Simulation summary

[TASK on r²SCAN geometries] silicon (space group Fd-3m) substitutionally doped with gallium to 9.2×10²⁰ atoms/cm³ (1.85 atomic percent), neutral dopants in a periodic supercell, undoped r2SCAN lattice parameters, without SOC (remark: not checked against measurements): penetration of the Fermi level into the valence band of the impurity-free host with as many holes in a uniform negative background = 0.323 eV
[LAK on r²SCAN geometries] As-site-doped GaAs (F-43m) with 6.9×10²⁰ Ge atoms per cm³ (3.12% of that sublattice), neutral dopants in a periodic supercell, undoped r2SCAN lattice parameters, without SOC (remark: not checked against measurements): EV − EF = 0.207 eV, CBM position above EF = 1.555 eV
[HSE06 on r²SCAN geometries] GaAs (space group F-43m) doped with Mg to 1.4×10²¹ cm⁻³ (6.25% substitution of Ga), neutral dopants in a periodic supercell, undoped r2SCAN lattice parameters, without SOC (remark: not checked against measurements): Fermi level depth below the valence band maximum (undoped host, rigid-band approximation, same hole concentration) = 0.354 eV, g(EF) of the undoped host in the rigid-band model at equal hole concentration = 6.2e+21 per eV per cm³
[LAK on r²SCAN geometries] Ge (Fd-3m) with B on 0.781% of the Ge sites (3.4×10²⁰ cm⁻³), periodic array of neutral dopants, at the undoped r2SCAN lattice, no spin-orbit coupling, conduction band edge taken at L (remark: not checked against measurements): penetration of the Fermi level into the valence band of the impurity-free host with as many holes in a uniform negative background = 0.208 eV
[r2SCAN] As-site-doped GaAs (F-43m) with 8.1×10²⁰ Ge atoms per cm³ (3.7% of that sublattice), neutral dopants in a periodic supercell, undoped r2SCAN lattice parameters, without SOC (remark: not checked against measurements): Fermi level depth below the valence band maximum (undoped host, rigid-band approximation, same hole concentration) = 0.251 eV, g(EF) of the undoped host in the rigid-band model at equal hole concentration = 5.1e+21 per eV per cm³
[r2SCAN] P-site-doped InP (F-43m) with 7.3×10²⁰ C atoms per cm³ (3.7% of that sublattice), regular array of uncharged dopant atoms, r2SCAN+rVV10-optimized cell of the undoped host, spin-orbit effects omitted (remark: not checked against measurements): EV − EF = 0.187 eV, CBM position above EF = 1.124 eV
[TASK on r²SCAN geometries] SiGe (F-43m) with Al on 0.926% of the Si sites (2.2×10²⁰ cm⁻³), ordered alloy, periodic array of neutral dopants, at the undoped r2SCAN lattice, no spin-orbit coupling (remark: not checked against measurements): EV − EF = 0.148 eV, CBM position above EF = 1.231 eV
[r2SCAN] In-site-doped InAs (F-43m) with 6.6×10²⁰ Cd atoms per cm³ (3.7% of that sublattice), regular array of uncharged dopant atoms, r2SCAN+rVV10-optimized cell of the undoped host, spin-orbit effects omitted (remark: not checked against measurements): penetration of the Fermi level into the valence band of the impurity-free host with as many holes in a uniform negative background = 0.203 eV
[r2SCAN] Si-site-doped SiGe (F-43m) with 3.7×10²⁰ Ga atoms per cm³ (1.56% of that sublattice), atomically ordered alloy, neutral dopants on a regular lattice, r2SCAN cell of the dopant-free crystal, SOC off (remark: not checked against measurements): Fermi level depth below the valence band maximum (undoped host, rigid-band approximation, same hole concentration) = 0.190 eV, g(EF) of the undoped host in the rigid-band model at equal hole concentration = 3e+21 per eV per cm³
[HSE06 on r²SCAN+rVV10 geometries] hexagonal MoTe₂ (2H, P63/mmc) with 12.5% Ta occupancy of the Mo site (1.6×10²¹ Ta atoms/cm³), bulk layered host at its undoped r2SCAN+rVV10 lattice constants, regularly spaced neutral dopants, without spin-orbit effects (remark: not checked against measurements): Fermi level depth below the valence band maximum (undoped host, rigid-band approximation, same hole concentration) = 0.238 eV, g(EF) of the undoped host in the rigid-band model at equal hole concentration = 1.8e+22 per eV per cm³
[LAK on r²SCAN geometries] Si-site-doped SiGe (F-43m) with 7.3×10²⁰ Ga atoms per cm³ (3.12% of that sublattice), atomically ordered alloy, neutral dopants on a regular lattice, r2SCAN cell of the dopant-free crystal, SOC off (remark: not checked against measurements): EV − EF = 0.278 eV, CBM position above EF = 1.323 eV
[HSE06 on r²SCAN geometries] SiGe (space group F-43m) doped with B to 1.5×10²¹ cm⁻³ (6.25% substitution of Si), atomically ordered alloy, neutral dopants on a regular lattice, r2SCAN cell of the dopant-free crystal, SOC off (remark: not checked against measurements): penetration of the Fermi level into the valence band of the impurity-free host with as many holes in a uniform negative background = 0.450 eV